Simulation summary

With r2SCAN, we obtain for HoTl (space group No. 221) an enthalpy of formation of -0.43 eV atom⁻¹.
Calculations on lithium metaplumbate (space group No. 15) with HSE06 yield an average volume per atom of 10.8 A^3/atom.